DFT results

At the HSE06 on r2SCAN geometries level, S_C at the perfect screw dislocation in SiC (silicon carbide) (F-43m) (Burgers vector 1/2⟨110⟩, line along ⟨110⟩, core structure: glide set, reconstructed with a double period, one defect per 12.3 Å of line) (remark: the same calculation in r2SCAN missed its lab check in Si) shows a defect–dislocation interaction energy, attraction counted as positive, Fermi energy 0.49 eV above the valence band edge of 0.86 eV and a defect–dislocation interaction energy, attraction counted as positive, Fermi energy 2.23 eV above the valence band edge of 1.92 eV.
According to r²SCAN, V on Si's site at the perfect screw dislocation in Si (Fd-3m) (Burgers vector 1/2⟨110⟩, line along ⟨110⟩, core structure: glide set, reconstructed with a double period, one defect per 15.4 Å of line) (remark: this method missed its lab check) has a defect–dislocation interaction energy, attraction counted as positive, Fermi energy 0.21 eV above the valence band edge of 1.02 eV and a defect–dislocation interaction energy, attraction counted as positive, Fermi energy 0.57 eV above the valence band edge of 0.94 eV.